{"compound": "Ca2Pt2SiGe", "space_group": "P21", "method": "DFT (LDA)", "remark": "doubtful: it includes the strain energy of another functional's geometry", "heat of formation [eV per atom]": -0.92}
{"compound": "InZnBr3", "space_group": "P1", "system": "neutral Zn on the In site (ZnIn) (site 2 of 2), 30 atoms per supercell", "method": "sX-LDA", "calculated largest spacing between adjacent energy levels near the Fermi level [eV]": 1.615, "calculated occupied-unoccupied gap [eV]": 1.007, "net μ_spin per cell [μB]": 1, "highest spin moment of any atom [μB]": 0.371}
{"compound": "Y3Pd8Au", "space_group": "Cm", "system": "Cu-for-Pd substitution (CuPd) (site 4 of 4), 1/24 substitution", "method": "DFT (r2SCAN)", "cell length c [angstrom]": 9.349, "average bond length at the dopant site (12 nearest neighbors) [angstrom]": 2.841, "lattice volume change on a per-atom basis [%]": -0.618}
{"compound": "Ag2Sn3SiAs6", "space_group": "P1", "method": "PET-MAD-S 1.6 (machine-learned potential)", "average volume per atom [Å³/atom]": 26.4}
{"compound": "LaRh6Sn4", "space_group": "P-6m2", "system": "In-for-Sn substitution (InSn) (6-fold site), 25% In-doped", "method": "optB88-vdW", "electronic DOS in a window of about ±0.4 eV centered on the Fermi energy [states/eV per atom]": 0.568}
{"compound": "In3Te(11-20) surface", "space_group": "R-3m", "system": "d_slab = 4.1 Å", "method": "DFT (r2SCAN)", "avg. NN distance r_NN [angstrom]": 2.940, "height difference between the highest and lowest nuclei in the film [angstrom]": 2.790, "shortest nearest-neighbor distance [angstrom]": 2.932}
{"compound": "In2AlP3", "space_group": "Cmc21", "system": "(110) surface, 4.0 Å film", "method": "hybrid DFT (HSE06)", "E_vac − E_CBM [eV]": 3.19}
{"compound": "Ni12P5", "space_group": "P-1", "system": "neutral missing P atom (VP) (10-fold site), supercell of 34 atoms, under phosphorus-rich conditions", "method": "DFT-PBEsol", "E_form [eV]": 2.64}
{"compound": "Ba4Sb3", "space_group": "I-43d", "method": "DFT-PBEsol", "electronic DOS in a window of about ±0.4 eV centered on the Fermi energy [states/eV per atom]": 0.904}
{"compound": "Ti2Ta2Ru3Cu", "space_group": "R3m", "method": "DFT (r2SCAN)", "average volume per atom [Å³/atom]": 15.0}
{"compound": "Ca2CoCuN2", "space_group": "Pmmm", "system": "neutral Cu-on-Ca antisite, 24-atom cell, from the pure elements", "method": "DFT (r2SCAN)", "E_form [eV]": 3.95}
{"compound": "Sr3Pd2As3", "space_group": "Cmcm", "method": "DFT (r2SCAN)", "calculated E_gap [eV]": 0.00}
{"compound": "MnRuBi4", "space_group": "P2/m", "method": "DFT (r2SCAN)", "average volume per atom [Å³/atom]": 26.0}
{"compound": "La3Pd2Si2N3", "space_group": "I4/mmm", "system": "Ga-for-Si substitution (GaSi), 1/10 substitution", "method": "HSEsol", "electronic DOS in a window of about ±0.4 eV centered on the Fermi energy [states/eV per atom]": 0.259}
{"compound": "2H-NbSe2", "method": "r²SCAN+D3(BJ)", "a [angstrom]": 3.457, "cell length c [angstrom]": 12.91, "expt.": "a = 3.44 Å"}
{"compound": "TaMo3Se6Te2", "space_group": "P-6m2", "system": "Bi-for-Mo substitution (BiMo) (site 1 of 2), 1/12 substitution", "method": "r²SCAN+D3(BJ)", "a [angstrom]": 3.418, "cell length c [angstrom]": 26.64, "average bond length at the dopant site (6 nearest neighbors) [angstrom]": 2.745, "lattice volume change on a per-atom basis [%]": 2.873}
{"compound": "NbZn2Al", "space_group": "P4/mmm", "method": "rev-vdW-DF2", "electronic DOS in a window of about ±0.4 eV centered on the Fermi energy [states/eV per atom]": 0.248}
{"compound": "CaNbO3", "space_group": "Pnma", "system": "(100) surface, 8.5 Å film", "method": "DFT (r2SCAN)", "surface energy [J/m²]": 1.44}
{"compound": "CaZn2GaSi", "system": "slab model of the (100) surface, approximately 8 Å thick, indexed in the ordered unit cell, with La on the outermost Ca sites", "method": "hybrid DFT (HSE06)", "E_vac − E_F [eV]": 3.60}
{"compound": "AlSb", "space_group": "F-43m", "system": "Pb-for-Al substitution (PbAl), 1/27 substitution", "method": "r²SCAN+rVV10", "remark": "doubtful", "net μ_spin per cell [μB]": 0.250, "highest spin moment of any atom [μB]": 0.021}
{"compound": "OsO2Cl2", "space_group": "I4/mmm", "system": "sheet, 1 layer", "method": "rVV10", "remark": "doubtful", "cleavage energy E_cl [J/m²]": 0.33}
{"compound": "K2CdSbH(100) surface", "space_group": "P21/m", "system": "d_slab = 7.1 Å", "method": "DFT (LDA)", "E_vac − E_CBM [eV]": 0.85}
{"compound": "YSc4InN6", "space_group": "Pm", "system": "neutral missing N atom (VN) (next to 2 In, 3 Sc and 1 Y), 24 atoms per supercell", "method": "DFT (r2SCAN)", "average outward relaxation of the first-neighbor shell around the defect [angstrom]": 0.045, "greatest distance moved by any host atom [angstrom]": 0.156}
{"compound": "LaRu2Ge2(100) surface", "space_group": "I4/mmm", "system": "d_slab = 4.3 Å", "method": "DFT (r2SCAN)", "calculated E_gap [eV]": 0.00}
{"compound": "Cs2PdTe2", "space_group": "Immm", "system": "(010) surface, 12.3 Å film", "method": "HSEsol+SOC", "valence band maximum below the vacuum level [eV]": 3.93}
{"compound": "LaAgSeTe", "space_group": "R-3m", "method": "SevenNet-0+D3(BJ) (machine-learned potential)", "average volume per atom [Å³/atom]": 28.5}
{"compound": "ZrSnS2Se2", "space_group": "Pmn21", "system": "sheet, 1 layer", "method": "DFT-PBEsol", "calculated lowest direct band-gap energy E_dir [eV]": 0.871}
{"compound": "AuAg3In8(111) surface", "space_group": "Pm-3m", "system": "d_slab = 11.4 Å", "method": "r²SCAN+SOC", "remark": "doubtful: it includes the strain energy of another functional's geometry", "surface energy [J/m²]": 0.59}
{"compound": "HfPt2S6", "space_group": "R-3", "system": "2D form, N = 2 layers", "method": "r²SCAN+D3(BJ)", "E_vac − E_CBM [eV]": 4.76}
{"compound": "In4Al3P5Sb2", "space_group": "Cm", "method": "evGW@r²SCAN", "calculated largest spacing between adjacent energy levels near the Fermi level [eV]": 1.249, "calculated occupied-unoccupied gap [eV]": 1.249}
{"compound": "hexagonal VB2", "system": "W-for-vanadium substitution (W(V)), 12.5% W-doped", "method": "DFT (r2SCAN)", "electronic DOS in a window of about ±0.4 eV centered on the Fermi energy [states/eV per atom]": 0.370}
{"compound": "MnAg7AuCu2", "space_group": "Cm", "method": "DFT-PBEsol", "average bond length from Au to its 12 closest atoms [angstrom]": 2.830, "average bond length from Ag to its 12 closest atoms [angstrom]": 2.807}